With r²SCAN, we obtain for the 151Eu Mössbauer spectrum of EuRh3B in Pm-3m a δIS (Eu, rel. to EuF3) of 0.5 mm/s and a quadrupole coupling eQV_zz at the Eu site of 0.00 mm/s.